{"compound": "CaMn2Sb2", "space_group": "P-3m1", "method": "r²SCAN+rVV10", "volume per atom [Å³/atom]": 26.0}